Simulation summary

Formula; Symmetry; Case; Method; Remark; Result
α-quartz SiO2; P3221; C on O's site next to N on O's site, charge +1, C1 symmetry, atom: the defect's N, with 1 C and 2 Si as neighbours; r2SCAN meta-GGA; -; "maximum eigenvalue of the atom's 3×3 on-site Hessian block (all other atoms frozen) 51.4 eV/Å²; self-force constant along the middle principal axis with the rest of the lattice frozen 27.4 eV/Å²; on-site IFC (softest axis, other atoms fixed) 11.7 eV/Å²"
a-InGaZnO4 (cooling rate 270 K/ps); -; "O atom (bonded to 3 In and 1 Zn; to 2 In and 2 Zn without the defect; 2.66 Å from the defect) at interstitial H (charge -1; as H on metal; nearest metals Zn at 1.7 Å, In at 1.8 Å, Zn at 2.9 Å, Ga at 3.2 Å and In at 3.4 Å)"; HSE06 on r2SCAN geometries; "such values missed their lab check; a learned potential made the glass; usually not the lowest form at this charge; includes a lasting rearrangement of the glass"; ¹⁷O C_Q -2.79 MHz